{"formula": "Cu", "xc": "revTPSS", "N(E) within ~0.2 eV of EF [states/eV per atom]": 0.295, "average Fermi velocity [10⁵ m/s]": 11.00}
{"formula": "CaCuO₂", "sg": "No. 123", "xc": "RPBE", "N(E) within ~0.2 eV of EF [states/eV per atom]": 0.188, "average Fermi velocity [10⁵ m/s]": 6.419}